First-principles data

Crystal, Symmetry, Case, Functional, "avg. 1NN radial relaxation around the defect (+ outward, − inward) [Å]", Maximum host-atom displacement [Å]
Y3InN4, Cmmm, "neutral In vacancy, 32-atom cell", DFT-PBEsol, 0.164, 0.181
HfZrCN, "R3m, no. 160", "neutral missing N atom (VN), 28-atom cell", DFT-PBEsol, 0.064, 0.069
SnGeTe2, Pm, "neutral Te-on-Ge antisite (site 1 of 2), 24-atom cell", DFT-PBEsol, 0.129, 0.282
MoReSn2S8, "P3m1, no. 156", "neutral missing Sn atom (VSn) (site 1 of 2), 36-atom cell", PBE+D3(BJ), -0.171, 0.283